Simulation summary

## BaSrZrTaO6 (F-43m)
DFT (PBEsol) results
bulk modulus: 179 GPa

## Ru2Si (Pnma)
r2SCAN meta-GGA results
volume: 13.0 Å³/atom